DFT results

Si(111) surface with each topmost Si atom bonded to one H atom, etch step (*Si)GeI3 + H2O(g) → *SiH + GeI3(OH)(g) (H2O breaking the last Ge-Si back bond), 1.15 nm² supercell / r²SCAN+rVV10 / change in outward dipole moment per cell after the reaction step and removal of any gaseous product, relative to the surface before the step: 0.32 e Å
Ge(100)(2×1) with two Br atoms per dimer (one on each Ge), etch step H(g) → H (on the site's neighbour Ge), with the surface's Ge-Ge parted (the first reaction of H• near the Ge-Ge back bond of (*Ge)2(*GeBr)GeBr), 1.28 nm² supercell / r²SCAN+rVV10 (remark: the saddle may be that of another motion) / Δμ⊥ per cell (initial surface → TS, outward positive): 0.00 e Å / Hirshfeld (stockholder) charge of the reacting germanium atom in the activated complex: -0.01 e / Hirshfeld (stockholder) charge of the reacting hydrogen atom in the activated complex: -0.04 e
H-terminated Si(001)-(2×1), reaction GeH3SiH3(g) + H* → GeH3* + SiH4(g) (exchange with a surface group; the molecule's Ge atom gives one of its own H atoms to the leaving group, and takes the surface's) at a surface Ge atom next to Si, 2.36 nm² surface cell / r²SCAN+rVV10 / change in outward dipole moment per cell from the pre-reaction to the post-reaction surface (any gaseous product removed): 0.02 e Å